DFT results

According to r2SCAN, LuVB4 (#191) has an energy of formation of -0.8 eV/atom.
According to r²SCAN+D4, Bi2SeS2 (#160) has an energy of formation of -0.4 eV/atom.